Calculated properties

compound, space group, case, method, remark, result
FeNiPt₂, #12, -, MACE-MPA-0 (machine-learned potential), -, K_0 217 GPa
Sr2PdCu4Sb3, C222, "As substituting for Sb (4-fold site), 1 in 9", HSE06, -, density of states N(E) averaged over approximately E_F ± 0.4 eV 0.235 states/eV per atom
AuIn₈Pd₆, #148, -, PBEsol, -, density of states N(E) averaged over approximately E_F ± 0.4 eV 0.362 states/eV per atom
CCrMn₂, #63, -, MACE-MPA-0 (machine-learned potential), -, lowest q = 0 optical phonon frequency ν_opt (minus sign if imaginary) 107.9 cm⁻¹
α-stannous sulfide, #62, "substitutional As on the S site, 1/16 substitution", r²SCAN, -, cell length a 11.40 Å; cell length b 3.930 Å; c-axis lattice parameter 4.549 Å; average of the 3 shortest interatomic distances from the doping site 2.717 Å; relative change in volume per atom -0.762 %
Ca₂CuNiSn₄, #38, "(0 1 0) face, d_slab = 10.9 Å", r²SCAN+rVV10, -, vacuum work function 3.90 eV
In₂O₆TiZn, #146, "neutral O vacancy (3-fold site), 40-atom cell, μ_i = μ_i(pure element)", HSE06, -, defect formation energy 4.59 eV
BiPTi₂, #194, "substitutional S on the P site, 1/8 substitution", HSE06, -, density of states N(E) averaged over approximately E_F ± 0.4 eV 0.328 states/eV per atom
In₂MnS₆Zr₂, #12, -, PBEsol, "not the ground state; doubtful: the moment doesn't fit the electron count, so bands are partly filled on this k-mesh", maximum local spin moment 4.107 μ_B
OY₄, #221, "neutral Y vacancy (12-fold site), 35-atom simulation cell", r²SCAN, -, density of states N(E) averaged over approximately E_F ± 0.4 eV 1.106 states/eV per atom
InLa₂ScSe₆, #6, -, HSE06, -, avg. distance from Sc to its 6 NNs 2.746 Å; avg. distance from In to its 6 NNs 2.812 Å
Co₄TaW, #186, -, PBEsol+DMFT, -, max. long-lived d moment (PM state) 0.288 μ_B; largest instantaneous d-shell magnetic moment 1.494 μ_B; quasiparticle mass renormalization 1.344
CoMoO₆Te, #18, -, r²SCAN-L, not the ground state; doubtful: it includes the strain energy of another functional's geometry, formation enthalpy -1.52 eV atom⁻¹
Al₃Ti₂Zn, -, "(100)-oriented film, ~8 Å thick, indexed on the ordered crystal's axes, outermost Al replaced by Ga", WC, -, vacuum work function 3.79 eV
AlBaCaCu, #160, "neutral antisite Ca on the Ba sublattice, 28-atom cell, μ_i = μ_i(pure element)", PBEsol, -, defect formation energy -0.07 eV
BaSrBiF2, I4mm, "neutral F interstitial, 25-atom cell", r²SCAN, "doubtful: the average over energy may be far from the value at the Fermi level itself, and can even change the other way", density of states N(E) averaged over approximately E_F ± 0.4 eV 0.077 states/eV per atom
Ba₆Pd₂Zn, #162, "(112̄0) face, d_slab = 11.8 Å", r²SCAN, -, density of states N(E) averaged over approximately E_F ± 0.2 eV 0.758 states/eV per atom
As₂S₄Sr, #1, "neutral S vacancy (site 3 of 4), 35-atom cell, μ_i = μ_i(pure element)", r²SCAN+D4+SOC, doubtful: it includes the strain energy of another functional's geometry, defect formation energy 0.88 eV
ordered Ag₂Te₀.₅Se₂.₅, #87, "(1 1 0) face, d_slab = 12.3 Å", PBEsol, -, surface energy 0.46 J/m²
ordered CoGa₀.₂Al₀.₈, #123, "(1 1 0) face, d_slab = 6.0 Å", HSE06, -, calculated band gap E_g 0.00 eV
RhCo, P3m1, -, PET-OMat-S (machine-learned potential), -, K_0 188 GPa
ZrTiTe4, P2/m, -, r²SCAN+D3(BJ), -, density of states N(E) averaged over approximately E_F ± 0.4 eV 0.387 states/eV per atom
Ni6InSb, P-6m2, "neutral H interstitial, 24-atom cell", r²SCAN+rVV10, -, density of states N(E) averaged over approximately E_F ± 0.4 eV 0.757 states/eV per atom
InGaAl4As6, Cm, "neutral As vacancy (site 1 of 6), 36-atom cell", r²SCAN, -, mean outward NN displacement Δr around the defect -0.160 Å; displacement d_max of the most displaced host atom 0.507 Å
MgPd₆Sc, #123, -, LDA, -, density of states N(E) averaged over approximately E_F ± 0.4 eV 0.838 states/eV per atom
Mo₃Ta₄W₂, #164, "(101̄0) face, d_slab = 3.9 Å", r²SCAN, -, surface energy 3.28 J/m²
Al₃As₇Ga₄, #1, "substitutional Pb on the Al site (site 2 of 2), 1/6 substitution", PBEsol, "doubtful: the moment doesn't fit the electron count, so bands are partly filled on this k-mesh", net magnetic moment of the simulation cell (spin only) 0.667 μ_B; maximum local spin moment 0.067 μ_B
Au₃GeSc₄, #166, "neutral Au vacancy (next to 6 Au and 8 Sc), 32-atom cell, μ_i = μ_i(pure element)", HSE06, doubtful: it includes the strain energy of another functional's geometry, defect formation energy 2.24 eV
Al₁₁N₁₂Na, #1, middle pair, SOGGA, "doubtful: the cells may be in different spin or electronic states, so their differences needn't come from the stated change", net magnetic moment of the simulation cell (spin only) 0.002 μ_B; maximum local spin moment 0.000 μ_B
ordered In₀.₇₅Al₀.₂₅N, #25, "neutral Al vacancy, 32-atom cell, μ_i = μ_i(pure element)", HSE06, doubtful: it includes the strain energy of another functional's geometry, defect formation energy 9.26 eV
La₂N₂STeTi, #107, -, SevenNet-l3i5 (machine-learned potential), -, volume 20.6 Å³/atom
Ga₂Mg₆Mn, -, "(101̄0)-oriented film, ~14 Å thick, indexed on the ordered crystal's axes, outermost Ga replaced by Sn", PBEsol, -, vacuum work function 3.95 eV